Computed values

r2SCAN+rVV10 predicts that Ta2As (Pnnm) has a compression modulus of 214 GPa.
HSE06 gives ZnSb2O6 (P42/mnm) (temperature: 300) a κL along c at 300 K (HSE06, phonon BTE) of 20.11 W/(m·K).
r2SCAN+rVV10 predicts that DyHS (P63/mmc) has a compression modulus of 103 GPa.
r2SCANh predicts that ZnWO3F2 (C2/m) has a magnetic moment per atom of 0.00 μB per atom.
r2SCAN+rVV10 predicts that Mg2HgAs2 (Ibca) has a compression modulus of 55 GPa.
optB86b-vdW predicts that Nb2WO6 (P42/mnm) has a density ρ of 7.42 g cm⁻³, an energy above the convex hull of competing phases of 80 meV atom⁻¹ and a density of states at the Fermi energy of 0.50 per eV per atom.
r2SCAN gives Fe7Ga5Al19(10-10) (R-3) (NM calculation) (remark: perhaps lowered by a distortion) a surface formation energy of 1.57 J/m2.
r2SCAN+DMFT at 600 K with a fixed double counting gives Y11Fe12C18 (Pmm2) a resistivity change with the assumed scattering rate scaled by 0.1 of 21 % and a paramagnetic-state electron thermal conductivity at 600 K from dynamical mean-field theory of 6.3 W/(m·K).
r2SCAN gives the (011) surface of Cs3AsTe4 (Pnma) (remark: may be polar) a surface formation energy of 0.18 J/m2.
Boltzmann equation in r2SCAN gives SrO3 (Aea2) a fractional contribution of intermode tunnelling to κph at T = 300 K from the phonon Boltzmann equation in r2SCAN of 11.37 %, a κL,max/κL,min (r2SCAN, 300 K) of 1.2, a smallest principal value of the lattice thermal conductivity tensor at 300 K calculated with the r²SCAN functional of 2.20 W/(m·K), a mean phonon Γ/ω (r2SCAN, 300 K) of 7.7 % and an average κL at 300 K (BTE, r2SCAN) of 2.45 W/(m·K).
r2SCAN predicts that Be2GeO4 (I-42d) (temperature: 300) has a κph ∥ c (300 K, BTE, r2SCAN) of 49.74 W/(m·K).
phonons alone in PBEsol, at 300 K predicts that Rh2InP (Pmmn) has an electron MFP at 300 K of 10.8 nm.